DFT results

According to PBE, Co1 Fe2 Pt1 in P2/m, no. 10 has a V/N of 12.8 A^3/atom. According to Stillinger-Weber (force field), Hg1 S6 Zn5 in P3m1, no. 156 has a wavenumber of the lowest-lying optical phonon at the Brillouin zone centre (negative if imaginary) of 32.57 cm^-1. According to PET-OMat-S (machine-learned potential), Ag1 Ge2 Y2 in P4/mbm, no. 127 has an E_f of -0.73 eV/atom. At the PBEsol level, Ge2 Hf1 Si2 Ta3 in Pm, no. 6 shows an E_f of -0.36 eV/atom. At the r²SCAN level, Mo1 O6 W1 in Pc, no. 7 (+2.4% [001]/[010] shear strain) shows a ⟨dNN⟩ of 1.787 Å, a shortest center-to-vertex distance in the O coordination polyhedron of 1.725 Å and a maximum first-shell bond length around oxygen of 1.917 Å. At the PBE level, Cl2 I1 Na3 in P-3m1, no. 164 ((0001)-plane biaxial strain: +2.4%, cell clamped out of plane) shows a calculated direct band gap of 2.995 eV. According to PBEsol+SOC, Cs3Sr in Pm-3m has a calculated VBM–CBM gap of 0.00 eV. According to PBE+D3, Al1 Ga3 In2 N6 in Pm, no. 6 ((001) plane strained biaxially by -1.5%) has a calculated direct band gap of 0.527 eV. At the PET-OMAD-S (machine-learned potential) level, Ir1 Ru1 in P-6m2, no. 187 shows a V/N of 13.7 A^3/atom. According to PBE, Co1 Ni1 Sn8 in C222, no. 21 has a V/N of 23.5 A^3/atom. At the PBEsol level, H6 La1 O6 Y1 in P-6, no. 174 (at the lattice parameters of YInH6O6) shows an electron band mass of 0.62 m_0. According to PBE, CoPd3Ge2Si2 in Pm has an E_f of -0.44 eV/atom.